First-principles data

non-crystalline In-Ga-Zn oxide with In, Ga and Zn in a 4:2:3 molar ratio by hybrid DFT (HSE06) (remark: a learned potential made the glass; not checked against measurements) => mean electron effective mass 0.248 m_e